| Compound | Space group | System | Theory | Remark | Result |
|---|---|---|---|---|---|
| MgCdSi2As4 | I-4 | interstitial H atom | the study of a defect in DD-RSH-CAM (with r2SCAN's lattice and size correction) | - | E_A − E_VBM of the defect (DD-RSH-CAM) 1.18 eV; deepest defect level from the nearest band edge (DD-RSH-CAM) 0.76 eV; DD-RSH-CAM donor ionization energy of interstitial hydrogen (level below E_C) 0.76 eV; DD-RSH-CAM formation energy of H_i⁺ at the VBM referenced to H2 gas 0.65 eV |
| HgZn2Te3 | Cc | interstitial H atom | the study of a defect in DD-RSH-CAM (with r2SCAN+rVV10's lattice and size correction) | - | E_A − E_VBM of the defect (DD-RSH-CAM) 1.20 eV; deepest defect level from the nearest band edge (DD-RSH-CAM) 0.60 eV; DD-RSH-CAM donor ionization energy of interstitial hydrogen (level below E_C) 0.60 eV; DD-RSH-CAM formation energy of H_i⁺ at the VBM referenced to H2 gas 1.12 eV |
| CsDy5S8 | C2/m | Cs on Dy's site | the study of a defect in DD-RSH-CAM (with r2SCAN+rVV10's lattice and size correction) | 4f levels left out | E_A − E_VBM of the defect (DD-RSH-CAM) 1.73 eV |
| dimorphite (tetraarsenic trisulfide) | - | interstitial H atom | the study of a defect in DD-RSH-CAM (with r2SCAN+rVV10's lattice and size correction) | - | E_A − E_VBM of the defect (DD-RSH-CAM) 1.93 eV; deepest defect level from the nearest band edge (DD-RSH-CAM) 1.50 eV; DD-RSH-CAM donor ionization energy of interstitial hydrogen (level below E_C) 1.50 eV; DD-RSH-CAM formation energy of H_i⁺ at the VBM referenced to H2 gas -0.02 eV |